crystal	case	method	remark	result
Au at the coincidence interface of Cu(111) with N-terminated WC-type TaN(0001)	substituting for Cu 0.8 Å from the interface plane, one solute atom per 0.66 nm², matched at 4:3 surface cells, rotated by 30°, TaN strained by -0.6% and -0.6%	DFT-r2SCAN	not checked against measurements; an idealized interface, with no sites tried inside the TaN	segregation energy from a substitutional site in bulk Cu (negative if bound) 0.89 eV
fcc Cu Σ19(331)[1-10] STGB containing a solute Zr atom	solute concentration at the boundary of 1 atom/1.11 nm²	DFT-PBEsol	the same calculation in r2SCAN missed its lab check	segregation energy from a substitutional site in bulk Cu (negative if bound) (most stable site) -0.75 eV
Br at the coincidence interface of Cu(111) with N-terminated TiN(111)	substituting for Cu 0.8 Å from the interface plane, one solute atom per 0.66 nm², matched at 4:3 surface cells, rotated by 30°, TiN strained by -2.4% and -2.4%	DFT-r2SCAN	not checked against measurements; an idealized interface, with no sites tried inside the TiN	segregation energy from a substitutional site in bulk Cu (negative if bound) -0.11 eV
Au atom at the Cu/Ta2N coincidence interface with Cu(111) parallel to Ta-terminated trigonal Ta2N(0001)	substituting on the most open Cu site, one solute atom per 0.72 nm², matched at 13:9 surface cells, rotated by 13.9°, Ta2N strained by -1.2% and -1.2%	DFT-r2SCAN	not checked against measurements; an idealized interface, with no sites tried inside the Ta2N	segregation energy from a substitutional site in bulk Cu (negative if bound) 0.06 eV